r2SCAN+rVV10 run on (0001)-oriented trigonal ZrNb₅ surface (P-3m1, #164) finished: surface energy = 2.43 J/m2